Computed values

Formula  Space group  Theory  Remark  Bulk elastic modulus [GPa]
monoclinic ordered Sn0.5Ge0.5Te0.25Se0.75  Cm  PET-OMat-S (machine-learned potential)  -  30
orthorhombic Ti2Mo2CN  Imm2  PET-OMat-S (machine-learned potential)  -  184
Ga2AlP2As  P3m1  DFT-LDA  -  84
monoclinic ordered Cs1.5Rb0.5Se3  Cm  MACE-MPA-0 (machine-learned potential)  doubtful: it relaxed to a cell whose proportions differ from the given one's by over 8%  11
AgInI4  P2/m  PBE+D3(BJ)  -  17
orthorhombic Al3As2P  Cmc21  DFT (PBE)  -  72
In3GaPSb3  Cm  MACE-MPA-0 (machine-learned potential)  -  44
trigonal zinc silicon nitride  P3m1  PET-OMAD-S (machine-learned potential)  -  182